DFT results

SrMgRh2Ge2 in #164, at the lattice parameters of CaMgRh2Ge2; PBEsol; resistivity ρ at 300 K: 17 μΩ-cm
HfW2ZrSi4 in Pm; r²SCAN (remark: doubtful); resistivity ρ at 300 K: 54 μΩ-cm
AlLa in #221, at the lattice parameters of MgLa; PBEsol; resistivity ρ at 300 K: 30 μΩ-cm
PtZn2Si in P63/mmc; r²SCAN; resistivity ρ at 300 K: 20 μΩ-cm
YScZnIn in #216; r²SCAN (remark: doubtful); resistivity ρ at 300 K: 35 μΩ-cm
LiAl3 in #65, at the lattice parameters of ZnAl3; PBEsol; resistivity ρ at 300 K: 5 μΩ-cm
W3Mo5 in P4mm; PBEsol; resistivity ρ at 300 K: 6 μΩ-cm
CaPdAgZn in R3m; PBEsol; resistivity ρ at 300 K: 8 μΩ-cm
TiAlSb in #129; r²SCAN; resistivity ρ at 300 K: 38 μΩ-cm
Ru2Pt in #139; PBEsol; resistivity ρ at 300 K: 8 μΩ-cm
LaYOs4 in #216; PBEsol (remark: doubtful); resistivity ρ at 300 K: 109 μΩ-cm
ScMo5 in P4/mmm; PBEsol; resistivity ρ at 300 K: 12 μΩ-cm
AgPtSb in F-43m; r²SCAN (remark: doubtful: two programs disagree under PBEsol); resistivity ρ at 300 K: 28 μΩ-cm
Co2HfSi2 in #139; r²SCAN; resistivity ρ at 300 K: 12 μΩ-cm
TiWInC in #187; r²SCAN; resistivity ρ at 300 K: 45 μΩ-cm
Ti2NbAl3 in #187; r²SCAN; resistivity ρ at 300 K: 47 μΩ-cm
TiPtPdZn in #119, at the lattice parameters of ScPtPdZn; PBEsol; resistivity ρ at 300 K: 63 μΩ-cm
MgCuAl in #107, at the lattice parameters of MgZnAl; r²SCAN; resistivity ρ at 300 K: 9 μΩ-cm
Sc4Al2CN in #164; r²SCAN; resistivity ρ at 300 K: 86 μΩ-cm
TiMoCu in #129, +0.75% (100) biaxial strain; PBEsol; resistivity ρ at 300 K: 13 μΩ-cm
Ti3Ni3GeSi2 in #189; r²SCAN (remark: doubtful); resistivity ρ at 300 K: 122 μΩ-cm
HfNb2TaN4 in #156, at the lattice parameters of HfNb2VN4; PBEsol; resistivity ρ at 300 K: 20 μΩ-cm
HfCuNiAl in #186; r²SCAN; resistivity ρ at 300 K: 35 μΩ-cm
Ba2Al in #139; PBEsol; resistivity ρ at 300 K: 39 μΩ-cm
Y2ZnAl6 in #12; PBEsol (remark: doubtful: it relaxed to a cell whose proportions differ from the given one's by over 8%); resistivity ρ at 300 K: 20 μΩ-cm
Ti2SiGe3 in #5; r²SCAN; resistivity ρ at 300 K: 14 μΩ-cm
W6ZnSi in #200; PBEsol; resistivity ρ at 300 K: 22 μΩ-cm
Cu4Al in C2/m; r²SCAN; resistivity ρ at 300 K: 4 μΩ-cm
Sr2AuGe in #38, at the lattice parameters of Sr2IrGe; PBEsol; resistivity ρ at 300 K: 47 μΩ-cm
SnY3C in #221; PBEsol; resistivity ρ at 300 K: 28 μΩ-cm
BaZnSiGe2 in #107; PBEsol; resistivity ρ at 300 K: 15 μΩ-cm
ZrTaMo2 in #225; r²SCAN; resistivity ρ at 300 K: 13 μΩ-cm